Calculated properties

We ran DFT-HSE06 on the Au-F pair (Au_{Si}–F_{i}) in diamond cubic Si (charge -1, spin 1/2, about Cs symmetry, nucleus: Si with 4 Si at 2.34 to 2.37 Å, 5.93 Å from the atom with the most spin, mean of 2 alike) (remark: sensitive to the k-mesh) and found that its Voronoi spin population of the atom is 0.032 electrons, its s-projected spin magnetization within the atom's PAW sphere is 0.003 electrons, its N_p↑ − N_p↓ in the atom's PAW sphere is 0.008 electrons and its d-orbital spin population in the atom's PAW sphere is 0.002 electrons.
When a Ru interstitial (Ru_{i}) in monoclinic HfO2 (charge +1, spin 1/2, about Ci symmetry, nucleus: Hf with 7 O at 2.07 to 2.26 Å and 1 Ru at 2.52 Å, 2.52 Å from the atom with the most spin, mean of 2 alike) is calculated with r²SCAN on HSE06 geometries, the Voronoi spin population of the atom is -0.004 electrons.
When C on Si's site next to a vacancy of O in α-quartz SiO2 (P3221) (charge -1, spin 1/2, about C1 symmetry, nucleus: Si with 5 O at 1.64 to 1.88 Å, 2.79 Å from the atom with the most spin) is calculated with PBEsol on HSE06 geometries, the Voronoi spin population of the atom is 0.020 electrons.
We ran r²SCAN on HSE06 geometries on interstitial C (C_{i}) in beta-SiC (3C polytype, charge 0, spin 1, about D2d symmetry, nucleus: C with 1 C at 1.37 Å and 2 Si at 1.78 Å, part of the defect and with the most spin, mean of 2 alike) and found that its Voronoi spin population of the atom is 0.689 electrons.
When Ge on Si's site next to interstitial H in beta-Si3N4 (P63/m) (charge 0, spin 1/2, about Cs symmetry, nucleus: Si with 4 N at 1.71 to 1.74 Å, 2.91 Å from the atom with the most spin, mean of 2 alike) is calculated with DD-PBE0 on HSE06 geometries (remark: this charge is never the stable one), the Voronoi spin population of the atom is 0.001 electrons.
We ran r²SCAN on HSE06 geometries on interstitial Fe in α-Al2O3 (R-3c) (charge +3, spin 1/2, about Ci symmetry, nucleus: O with 1 Fe at 1.89 Å and 4 Al at 1.90 to 2.14 Å, 1.89 Å from the atom with the most spin, mean of 2 alike) and found that its Voronoi spin population of the atom is -0.001 electrons.